the gas-phase dissociative ionization e⁻ + InCl2(NMe3) → InCl2⁺ + NMe3 + 2 e⁻ by r²SCAN-D4//ωB97X-D3(BJ) (remark: not checked against measurements) -> thermodynamic threshold (T = 0 K) 9.38 eV
wurtzite-structure AlN with 8.33% of its cation sites occupied by Sc, stress-free, one quasi-random Al44Sc4N48 cell, lowest unconstrained path found for polarization reversal in 48 formula units by HSE06 on r²SCAN+rVV10 geometries -> calculated band-gap energy (at the transition state) 4.90 eV
surface reaction Ta(CH3)I4_ads → TaI4_ads + CH3_ads on Al3Ta(110), Al termination by r²SCAN+rVV10//rev-vdW-DF2 (remark: this method puts whole depositions too far uphill) -> reaction energy E_rxn, non-interacting separate adsorbates -0.80 eV
cubic cobalt monoaluminide (CoAl) (space group Pm-3m), freestanding nanowire (growth direction [100], diameter 1.27 nm), 32 atoms per repeat, as Al16Co16 by r²SCAN on rescaled PBEsol geometries (remark: not checked against measurements) -> E − E_bulk per atom at 0 K 0.574 eV/atom, excess energy per unit nominal surface area at 0 K 2.61 J/m^2
BF2(ads) → BF(ads) + F(ads) on the Mo(321) surface by RPBE//rev-vdW-DF2 (remark: not checked against measurements) -> reaction energy E_rxn, non-interacting separate adsorbates -1.26 eV
clean TiN(100) surface, bis(cyclopentadienyl)dihydridomolybdenum adsorbed on a full inhibitor layer of acetylacetone (enol) (bound by Hacac → C5H7O2* + ½ H2; 3.4 per nm²), 1.78 nm² cell by transition-state theory on rev-vdW-DF2//r²SCAN+rVV10 (remark: not checked against measurements; with estimated vibrations) -> log10 of the rate constant for non-dissociative desorption in s⁻¹ at 150 °C 12.4
OH-terminated m-HfO2(-111) (terminal OH: 2.3 nm⁻², bridging OH: 2.3 nm⁻²), C atom (bonded to 3 H and N; one of 4 alike) of intact adsorbed SiMe2(NMe2)2, coverage 0.76 per nm² by PBEsol ΔSCF on r²SCAN+rVV10 geometries (remark: not checked against measurements) -> C 1s binding energy shift relative to C bonded to 3 H and one N in gas-phase SiMe2(NMe2)2 -0.57 eV
loss of SiI2 from cyclo[CH(SiI2)CHCHCHCH](a) to give Cp(a) + SiI2(a) on tetragonal-phase MoSi2 (Si-terminated (112) surface) by optB88-vdW//rev-vdW-DF2 (remark: the same calculation in rev-vdW-DF2 missed its lab check; the surface itself rearranges) -> forward barrier Ea,fwd, referenced to the adsorbed reactant 1.14 eV
rutile germanium(IV) oxide, missing germanium atom (VGe), charge 0, spin 1, about Cs symmetry, nucleus: O with 1 O at 1.23 Å and 2 Ge at 2.13 to 2.17 Å, 1.23 Å from the atom with the most spin by r²SCAN on HSE06 geometries (remark: a lower, rearranged state exists; the state is in doubt; the ground state is unsure) -> ¹⁷O NQCC -12.3 MHz, N↑ − N↓ in the atom's Voronoi cell 0.468 electrons
low-density a-InGaZnO4 (ρ = 5.24 g/cm³), O atom (bonded to 2 In and 1 Zn; 2.53 Å from the defect) at interstitial H (charge -1; as H on metal; nearest metals Zn at 1.6 Å, Zn at 1.7 Å, Ga at 2.7 Å, Zn at 3.1 Å and In at 3.1 Å) by HSE06 on r²SCAN geometries (remark: such values missed their lab check; a learned potential made the glass; usually not the lowest form at this charge) -> ¹⁷O QCC (C_Q) 6.56 MHz
beta-trisilicon tetranitride, titanium atom occupying a silicon lattice site (TiSi), in its lowest form at each charge by DFT-r2SCAN (remark: not checked against measurements) -> V_rel (q = 0) 7.2 Å3, slope of the defect formation energy versus biaxial strain in the (001) plane (tensile positive) for charge state 0 -141 meV/%, strain derivative of the defect formation energy for uniaxial stress along [100] (tensile strain positive), charge state 0, minimum over defect orientations -70 meV/%, highest slope of formation energy vs. tensile strain among defect orientations, uniaxial stress along [100], charge 0 -22 meV/%
CCH2CH2CCCH2CHC* → CCH2CH2C* + CCH2CHC* on Ir(211) precovered with 3.7 O atoms/nm², 1.09 nm² cell by optB88-vdW//rev-vdW-DF2 (remark: the same calculation in rev-vdW-DF2 missed its lab check on clean surfaces' barriers; the layer rearranges into a higher form than its reference, and a lower one may exist) -> forward barrier Ea,fwd, referenced to the adsorbed reactant 0.99 eV
gas-phase dissociative electron attachment e⁻ + Ta(NtBu)H2 → Ta(NtBu)H⁻ + H by PBE0-D3(BJ)//ωB97X-D3(BJ) (remark: not checked against measurements) -> thermodynamic threshold (T = 0 K) 2.26 eV
wet-etch step in which aqueous H2O2 breaks the Si-O bond of the SiO2 cluster model Si(OH)3-OSi(OH)3 while keeping its own O-O bond, 3 further explicit waters, etchant at 1 mol/L, associative path by ωB97M-V/C-PCM//B3LYP-D4 (remark: this method missed its lab check; the change with temperature is unreliable) -> base-10 logarithm of the per-bond Eyring rate in s⁻¹ at 80 °C and an etchant concentration of 1 mol L⁻¹ -0.4
alpha-quartz silicon(IV) oxide (space group P3_221), fluorine–vacancy defect pair (FO–VSi), charge 0, spin 1/2, about C1 symmetry, nucleus: Si with 4 O at 1.61 to 1.62 Å, 3.29 Å from the atom with the most spin by DD-PBE0 on HSE06 geometries (remark: the isotropic part lacks core polarization) -> ²⁹Si isotropic hyperfine coupling constant 1.14 MHz, axial component b of the ²⁹Si hyperfine tensor (A∥ = a + 2b) -0.56 MHz
reaction of the silicon oxynitride model cluster Si(OSiH3)3-NHSiH3 with HF in water to break the Si–N bond, 3 further explicit waters, etchant at 1 mol/L, an alternative to the lowest path found, associative path by ωB97M-V/SMD//B3LYP-D4 (remark: this method missed its lab check; ωB97M-V's Si-N barriers are far below those from measured etch rates) -> activation free energy at 25 °C (largest rise from the reactants or any earlier minimum) 60.5 kJ/mol
In-Ga-Zn oxide (amorphous, 4:2:3 metal atomic ratio), O atom (bonded to 2 In, 1 Ga and 1 Zn; 3.08 Å from the defect) at an O vacancy (charge 0; the missing O was bonded to 1 In, 1 Ga and 2 Zn; nearest metals Ga at 1.7 Å, Zn at 1.9 Å, Zn at 2.0 Å, In at 2.9 Å and Ga at 3.2 Å) by HSE06 on r²SCAN geometries (remark: such values missed their lab check; a learned potential made the glass; the sign means little, as η is near 1) -> ¹⁷O QCC (C_Q) -2.73 MHz
the gas-phase ion-pair formation e⁻ + AuMe(C2H4) → Au(C2H4)⁺ + CH3⁻ + e⁻ by PBE0-D3(BJ)//ωB97X-D3(BJ) (remark: not checked against measurements) -> thermodynamic threshold (T = 0 K) 10.09 eV
V_O containing one H in amorphous In_5Ga_1Zn_6O_x, charge +1, with H bonded to In at 1.96 Å, In at 2.01 Å, and 2.71 Å from the nearest O by DFT-r2SCAN (remark: a learned potential made the glass; this method's wavenumbers just missed their lab check) -> highest hydrogen mode frequency, harmonic 1193 cm-1, QTAIM charge of H -0.46 e
initially bare anatase TiO2(101), after adsorbing 2.6 HCl per nm², 1.16 nm² cell by HSE06//r²SCAN+rVV10 -> surface-modification-induced change in vacuum level relative to the electrostatic potential at the slab center 0.63 eV
gaseous Zn(NH2), name: amidozinc by binary-encounter-Bethe (BEB) theory on Hartree-Fock orbitals with an ωB97M-V threshold (remark: not checked against measurements) -> maximum total electron ionization cross section σ_max 5.83 Å², electron kinetic energy at the ionisation cross-section peak (E_peak) 76 eV
an adlayer of atomic O on Si-terminated ZrSi2(021) (axes c < a < b), 0.92 nm² cell by r²SCAN+rVV10//rev-vdW-DF2 (remark: not checked against measurements) -> average formation energy per adsorbate at a coverage of 1.1 nm⁻², relative to gas-phase O2 -3.96 eV, average formation energy per adsorbate at a coverage of 4.4 nm⁻², relative to gas-phase O2 -3.85 eV
anatase-based superlattice with TiO2 and ZrO2 layers parallel to the (100) plane, 1 and 1 cation planes in turn, stress-free, space group P21/m, the ideal anatase cell's axes by r²SCAN+rVV10 (remark: this method missed its lab check) -> soft-mode frequency (E ∥ a) 168 cm-1, soft-mode wavenumber along b 51 cm-1, soft-mode frequency along the c axis 303 cm-1, soft-mode fraction of the ionic dielectric constant along a 0.11, relative weight of the soft mode in the phonon part of the permittivity (E ∥ b) 0.19, soft-mode share of the c-axis lattice permittivity 0.10
amorphous indium gallium oxide with an atomic In:Ga ratio of 1:5, O atom (bonded to 3 Ga; 2.54 Å from the defect) at an O vacancy (charge +2; the missing O was bonded to 4 Ga; nearest metals Ga at 2.2 Å, Ga at 2.2 Å, Ga at 2.5 Å, Ga at 2.7 Å and Ga at 3.5 Å) by DFT-r2SCAN (remark: not checked against measurements; a learned potential made the glass; without the cell's charged background, about 0.2 eV higher per unit of positive charge; with the core hole its sign may differ) -> initial-state O 1s core-level binding energy shift relative to the O average in the defect-free film -0.20 eV, O 1s binding energy shift in the initial-state approximation, relative to the same atom without the defect 0.50 eV